crystal  space group  method  magnetic moment [μB per atom]
Tl5Se2  R-3m  DFT-PBEsol  0.00